Within r2SCAN+rVV10, triclinic ordered ReTe0.5Se1.5 (space group P-1, #2) is found to have a ρ of 9.17 g/cm³, an energy above the lowest-energy combination of other phases of 40 meV atom⁻¹ and a cohesive energy (E_coh) of 4.78 eV per atom.
rhombohedral Li2HfN2 (space group R-3m, #166) was studied in DFT (r2SCAN), where its ρ equals 7.14 g/cm³, its energy above the lowest-energy combination of other phases equals 365 meV atom⁻¹ and its cohesive energy (E_coh) equals 4.81 eV per atom.
orthorhombic Ir2Se2IBr (space group Pmc21, #26) was studied in DFT (r2SCAN), where its ρ equals 8.17 g/cm³, its energy above the lowest-energy combination of other phases equals 70 meV atom⁻¹ and its cohesive energy (E_coh) equals 3.93 eV per atom.
trigonal CeGaI (space group P-3m1, #164) was studied in r2SCAN+rVV10, where its ρ equals 5.94 g/cm³ and its energy above the lowest-energy combination of other phases equals -55 meV atom⁻¹.
rhombohedral TlCrS2 (space group R-3m, #166) was studied in DFT (r2SCAN), where its ρ equals 6.41 g/cm³, its energy above the lowest-energy combination of other phases equals 17 meV atom⁻¹, its cohesive energy (E_coh) equals 3.70 eV per atom and its total DOS at the Fermi energy equals 0.02 per eV per atom.
Within r2SCAN+rVV10, orthorhombic Li6AsTeI (space group Cmcm, #63) is found to have a ρ of 3.15 g/cm³, an energy above the lowest-energy combination of other phases of 27 meV atom⁻¹ and a cohesive energy (E_coh) of 2.89 eV per atom.
tetragonal EuIr2Si2 (space group I4/mmm, #139) was studied in DFT (r2SCAN), where its ρ equals 11.52 g/cm³, its energy above the lowest-energy combination of other phases equals -133 meV atom⁻¹, its cohesive energy (E_coh) equals 6.21 eV per atom and its total DOS at the Fermi energy equals 0.51 per eV per atom.
Within DFT (r2SCAN), orthorhombic Ni4GaAs (space group Pmn21, #31) (without spin polarization) is found to have a ρ of 9.02 g/cm³, a cohesive energy (E_coh) of 4.31 eV per atom and a total DOS at the Fermi energy of 0.563 per eV per atom.
In experiments on SrNb2O6 (monoclinic, P21/c), the density is 5.11 g/cm³ (298 K). Within DFT (r2SCAN), SrNb2O6 (space group Pmm2) is found to have a ρ of 4.94 g/cm³, an energy above the lowest-energy combination of other phases of 40 meV atom⁻¹ and a cohesive energy (E_coh) of 6.61 eV per atom.
Within r2SCAN+U, orthorhombic NiFeO2(OH)2 (space group Fdd2, #43) is found to have a ρ of 4.75 g/cm³ and an energy above the lowest-energy combination of other phases of 41 meV atom⁻¹.
Experimentally, SrCrF4 (I-4c2) has a density of 4.07 g/cm³ (X-ray density, X-ray diffraction). Within DFT (r2SCAN), tetragonal SrCrF4 (space group I4/mcm, #140) is found to have a ρ of 4.07 g/cm³, an energy above the lowest-energy combination of other phases of 14 meV atom⁻¹ and a cohesive energy (E_coh) of 4.97 eV per atom.
orthorhombic SrPt2Si (space group Cmcm, #63) was studied in DFT (PBE), where its ρ equals 10.06 g/cm³, its cohesive energy (E_coh) equals 5.15 eV per atom and its total DOS at the Fermi energy equals 0.43 per eV per atom.